Simulation summary

Task: estimate the r2SCAN+D4 result for LaAsS (P21/m).
Answer: theoretical band gap 0.26 eV